First-principles data

Compound, Symmetry, System, Theory, Remark, Result
Cr₂FeSe₄, C2/m, "(110) surface, 10.2 Å film", DFT (LDA), doubtful: it includes the strain energy of another functional's geometry, surface energy γ 1.0 J/m2
Ni₅Ti₃, P4/mmm, -, DFT-PBEsol, -, formation energy from the elements -0.4 eV/atom